| Crystal | System | Functional | Remark | Isotropic hyperfine constant A_iso of ¹¹⁵In [MHz] | ¹¹⁵In A-tensor principal value (smallest by absolute value) [MHz] | ¹¹⁵In HFCC (intermediate-magnitude principal component) [MHz] | A_max(¹¹⁵In) (hyperfine principal value of largest magnitude) [MHz] |
|---|---|---|---|---|---|---|---|
| amorphous phase of In-Ga-Zn-O with 1:2:1 cation stoichiometry | In atom (neighbours O at 2.09, 2.13, 2.15, 2.21, 2.28 and 2.41 Å; nearest metal Ga at 3.15 Å; 5.06 Å from the defect) at an O vacancy (charge +1; the missing O was bonded to 2 Ga and 1 Zn; nearest metals Ga at 1.7 Å, Zn at 2.0 Å, Ga at 2.6 Å, Zn at 3.4 Å and Ga at 3.5 Å) | r2SCAN | not checked against measurements; a learned potential made the glass; this method's Ga and In couplings were 30 to 70% too small in two measured radicals; the isotropic part lacks core polarization; this form is never the stable one in HSE06 | 44.4 | 42.5 | 42.8 | 47.9 |
| a-InGaZnO4 at a low density of 4.75 g/cm³ | In atom (neighbours O at 2.09, 2.10, 2.14, 2.21 and 2.22 Å; nearest metal Ga at 2.99 Å; 3.76 Å from the defect) at an O vacancy holding one H (charge 0; as H on metal; the missing O was bonded to 1 In, 1 Ga and 1 Zn; nearest metals In at 1.7 Å, Zn at 2.2 Å, Zn at 3.2 Å, In at 3.4 Å and Ga at 3.4 Å) | HSE06 on r²SCAN geometries | not checked against measurements; a learned potential made the glass; this method's Ga and In couplings were 30 to 70% too small in two measured radicals; the isotropic part lacks core polarization; this form is never the stable one in HSE06 | 106 | 103 | 104 | 112 |
| amorphous In-Ga-Zn oxide (In:Ga:Zn = 2:1:2) | In atom (neighbours O at 2.04, 2.12, 2.13, 2.20 and 2.31 Å; nearest metal Zn at 3.18 Å; 4.33 Å from the defect) at interstitial H (charge 0; as H on metal; nearest metals Zn at 1.7 Å, Zn at 2.0 Å, In at 3.1 Å, Ga at 3.1 Å and Zn at 3.3 Å) | r2SCAN | a learned potential made the glass; the structure isn't a minimum in HSE06; this method's Ga and In couplings were 30 to 70% too small in two measured radicals; the isotropic part lacks core polarization; this form is never the stable one in HSE06 | -63.9 | -60.6 | -64.9 | -66.3 |
| amorphous phase of In-Ga-Zn-O with 1:3:2 cation stoichiometry | In atom (neighbours O at 2.06, 2.09, 2.16 and 2.24 Å; H at 2.25 Å; nearest metal Zn at 3.06 Å; 2.02 Å from the defect) at an O vacancy holding one H (charge 0; as H on metal; the missing O was bonded to 2 In and 1 Ga; nearest metals In at 1.7 Å, In at 2.0 Å, Ga at 2.2 Å, Zn at 3.4 Å and Zn at 3.5 Å) | HSE06 on r²SCAN geometries | not checked against measurements; a learned potential made the glass; this method's Ga and In couplings were 30 to 70% too small in two measured radicals; the isotropic part lacks core polarization; this form is never the stable one in HSE06 | 553 | 524 | 527 | 610 |
| amorphous In-Ga oxide (In:Ga = 1:1) | In atom (neighbours O at 2.10, 2.15, 2.16, 2.17 and 2.23 Å; nearest metal In at 3.23 Å; 5.01 Å from the defect) at interstitial H (charge 0; as a hydroxyl; nearest metals Ga at 2.4 Å, Ga at 2.6 Å, In at 2.7 Å, In at 2.8 Å and Ga at 2.8 Å) | LAK on r²SCAN geometries | not checked against measurements; a learned potential made the glass; the isotropic part lacks core polarization; this form is never the stable one in HSE06 | 57.5 | 56.7 | 57.0 | 58.9 |
| amorphous phase of In-Ga-Zn-O with 4:1:1 cation stoichiometry | In atom (neighbours O at 2.07, 2.11, 2.12 and 2.29 Å; H at 2.40 Å; nearest metal Zn at 2.90 Å; 1.94 Å from the defect) at an O vacancy holding one H (charge 0; as H on metal; the missing O was bonded to 2 In, 1 Ga and 1 Zn; nearest metals Zn at 1.9 Å, In at 1.9 Å, Zn at 2.7 Å, In at 2.7 Å and In at 3.5 Å) | LAK on r²SCAN geometries | not checked against measurements; a learned potential made the glass; it may ionize in a larger cell; the isotropic part lacks core polarization; this form is never the stable one in HSE06 | 1493 | 1434 | 1437 | 1608 |
| a-InGaO (In:Ga = 1:5) | In atom (neighbours O at 2.06, 2.12, 2.16, 2.17, 2.27 and 2.36 Å; nearest metal Ga at 3.06 Å; 4.3 Å from the defect) at an O vacancy holding one H (charge 0; as H on metal; the missing O was bonded to 1 In and 2 Ga; nearest metals Ga at 1.8 Å, In at 2.1 Å, Ga at 2.7 Å, Ga at 3.5 Å and Ga at 3.6 Å) | r2SCAN | not checked against measurements; a learned potential made the glass; it may ionize in a larger cell; this method's Ga and In couplings were 30 to 70% too small in two measured radicals; the isotropic part lacks core polarization; this form is never the stable one in HSE06 | 174 | 173 | 173 | 176 |
| amorphous In-Ga-Zn oxide (In:Ga:Zn = 1:4:1) | In atom (neighbours O at 2.10, 2.13, 2.14, 2.15 and 2.18 Å; nearest metal Ga at 2.98 Å; 7.6 Å from the defect) at an O vacancy holding one H (charge 0; as H on metal; the missing O was bonded to 1 In, 1 Ga and 2 Zn; nearest metals Zn at 1.7 Å, Zn at 1.9 Å, Ga at 2.2 Å, In at 2.4 Å and Ga at 3.5 Å) | HSE06 on r²SCAN geometries | not checked against measurements; a learned potential made the glass; this method's Ga and In couplings were 30 to 70% too small in two measured radicals; the isotropic part lacks core polarization; this form is never the stable one in HSE06 | 70.9 | 68.2 | 68.7 | 75.9 |
| amorphous phase of In-Ga-Zn-O with 3:2:1 cation stoichiometry | In atom (neighbours O at 2.06, 2.11, 2.12, 2.13, 2.40 and 2.47 Å; nearest metal In at 3.11 Å; 4.9 Å from the defect) at an O vacancy (charge +1; the missing O was bonded to 2 In and 2 Ga; nearest metals Ga at 1.8 Å, Ga at 1.9 Å, In at 2.2 Å, In at 2.4 Å and Ga at 3.5 Å) | r2SCAN | not checked against measurements; a learned potential made the glass; this method's Ga and In couplings were 30 to 70% too small in two measured radicals; the isotropic part lacks core polarization; this form is never the stable one in HSE06 | 114 | 108 | 108 | 126 |
| amorphous In-Ga-Zn oxide (In:Ga:Zn = 1:1:2) | In atom (neighbours O at 2.06, 2.09 and 2.09 Å; nearest metal Zn at 3.05 Å; 1.82 Å from the defect) with the most spin in its sphere at an O vacancy (charge +1; the missing O was bonded to 1 In, 1 Ga and 2 Zn; nearest metals In at 1.8 Å, Zn at 2.4 Å, Zn at 2.4 Å, Ga at 2.7 Å and Zn at 3.4 Å) | r2SCAN | not checked against measurements; a learned potential made the glass; this method's Ga and In couplings were 30 to 70% too small in two measured radicals; the isotropic part lacks core polarization; this form is never the stable one in HSE06 | 4546 | 4438 | 4439 | 4761 |
| amorphous phase of In-Ga-Zn-O with 2:1:1 cation stoichiometry | In atom (neighbours O at 2.08, 2.13, 2.16, 2.19 and 2.19 Å; nearest metal Zn at 3.12 Å; 4.81 Å from the defect) at an O vacancy (charge +1; the missing O was bonded to 1 In and 2 Ga; nearest metals Ga at 1.8 Å, In at 2.0 Å, Ga at 2.2 Å, Zn at 3.4 Å and In at 3.6 Å) | LAK on r²SCAN geometries | not checked against measurements; a learned potential made the glass; the isotropic part lacks core polarization; this form is never the stable one in HSE06 | 100 | 97.0 | 98.0 | 106 |
| a-InGaO (In:Ga = 2:1) | In atom (neighbours O at 2.02, 2.03, 2.11, 2.36 and 2.51 Å; nearest metal Ga at 3.18 Å; 2.6 Å from the defect) at an O vacancy (charge +1; the missing O was bonded to 1 In and 2 Ga; nearest metals Ga at 2.1 Å, Ga at 2.5 Å, In at 2.6 Å, In at 3.3 Å and Ga at 3.3 Å) | r2SCAN | not checked against measurements; a learned potential made the glass; it may ionize in a larger cell; this method's Ga and In couplings were 30 to 70% too small in two measured radicals; the isotropic part lacks core polarization; this form is never the stable one in HSE06 | 194 | 192 | 192 | 198 |
| amorphous In-Ga-Zn oxide (In:Ga:Zn = 2:1:3) | In atom (neighbours O at 2.10, 2.13, 2.19, 2.20, 2.27 and 2.37 Å; nearest metal In at 3.06 Å; 5.25 Å from the defect) at an O vacancy (charge +1; the missing O was bonded to 2 In and 1 Zn; nearest metals In at 2.1 Å, In at 2.3 Å, Zn at 2.3 Å, In at 3.0 Å and In at 3.2 Å) | r2SCAN | not checked against measurements; a learned potential made the glass; this method's Ga and In couplings were 30 to 70% too small in two measured radicals; the isotropic part lacks core polarization; this form is never the stable one in HSE06 | 98.0 | 94.0 | 94.0 | 105 |
| amorphous phase of In-Ga-Zn-O with 3:1:1 cation stoichiometry | In atom (neighbours O at 2.09, 2.11, 2.15 and 2.21 Å; nearest metal In at 3.15 Å; 2.01 Å from the defect) with the most spin in its sphere at an O vacancy holding one H (charge 0; as H on metal; the missing O was bonded to 2 In, 1 Ga and 1 Zn; nearest metals In at 2.0 Å, In at 2.1 Å, In at 2.5 Å, Zn at 2.6 Å and Ga at 3.2 Å) | r2SCAN | not checked against measurements; a learned potential made the glass; this method's Ga and In couplings were 30 to 70% too small in two measured radicals; the isotropic part lacks core polarization; this form is never the stable one in HSE06 | 2420 | 2350 | 2354 | 2557 |
| amorphous In-Zn oxide (In:Zn = 1:2) | In atom (neighbours O at 2.05, 2.05, 2.14, 2.19 and 2.35 Å; nearest metal Zn at 2.84 Å; 4.97 Å from the defect) at an O vacancy holding one H (charge 0; as H on metal; the missing O was bonded to 1 In and 3 Zn; nearest metals In at 1.9 Å, Zn at 1.9 Å, In at 2.4 Å, In at 2.6 Å and Zn at 3.2 Å) | HSE06 on r²SCAN geometries | not checked against measurements; a learned potential made the glass; it may ionize in a larger cell; this method's Ga and In couplings were 30 to 70% too small in two measured radicals; the isotropic part lacks core polarization; this form is never the stable one in HSE06 | 34.5 | 32.9 | 33.2 | 37.4 |
| amorphous phase of In-Ga-Zn-O with 2:3:1 cation stoichiometry | In atom (neighbours O at 2.10, 2.13, 2.15, 2.20 and 2.33 Å; nearest metal Ga at 3.14 Å; 2.56 Å from the defect) at an O vacancy (charge +1; the missing O was bonded to 2 In and 1 Ga; nearest metals Ga at 1.6 Å, In at 2.5 Å, In at 2.6 Å, Zn at 2.9 Å and Ga at 2.9 Å) | HSE06 on r²SCAN geometries | not checked against measurements; a learned potential made the glass; this method's Ga and In couplings were 30 to 70% too small in two measured radicals; the isotropic part lacks core polarization; this form is never the stable one in HSE06 | 656 | 623 | 628 | 717 |
| amorphous In-Ga-Zn oxide (In:Ga:Zn = 5:1:6) | In atom (neighbours O at 2.10, 2.11, 2.18, 2.19 and 2.26 Å; nearest metal Ga at 3.17 Å; 5.65 Å from the defect) at an O vacancy (charge +1; the missing O was bonded to 1 In and 3 Zn; nearest metals In at 2.0 Å, Zn at 2.4 Å, Zn at 2.5 Å, Zn at 2.7 Å and Zn at 3.7 Å) | HSE06 on r²SCAN geometries | not checked against measurements; a learned potential made the glass; this method's Ga and In couplings were 30 to 70% too small in two measured radicals; the isotropic part lacks core polarization; this form is never the stable one in HSE06 | 104 | 100 | 101 | 111 |
| amorphous phase of In-Ga-Zn-O with 5:1:3 cation stoichiometry | In atom (neighbours O at 2.05, 2.13, 2.13, 2.14 and 2.33 Å; nearest metal Zn at 2.89 Å; 2.25 Å from the defect) at an O vacancy (charge +1; the missing O was bonded to 3 In and 1 Zn; nearest metals Zn at 1.9 Å, In at 2.1 Å, In at 2.2 Å, In at 2.8 Å and Zn at 3.0 Å) | r2SCAN | not checked against measurements; a learned potential made the glass; it may ionize in a larger cell; this method's Ga and In couplings were 30 to 70% too small in two measured radicals; the isotropic part lacks core polarization; this form is never the stable one in HSE06 | 149 | 144 | 145 | 158 |
| a-InZnO (In:Zn = 5:1) | In atom (neighbours O at 2.14, 2.19, 2.19, 2.19, 2.25 and 2.27 Å; nearest metal In at 3.21 Å; 4.84 Å from the defect) at an O vacancy (charge +1; the missing O was bonded to 4 In; nearest metals In at 1.9 Å, In at 2.1 Å, In at 2.4 Å, In at 2.9 Å and In at 3.7 Å) | LAK on r²SCAN geometries | not checked against measurements; a learned potential made the glass; it may ionize in a larger cell; the isotropic part lacks core polarization; this form is never the stable one in HSE06 | 82.0 | 80.0 | 80.0 | 86.0 |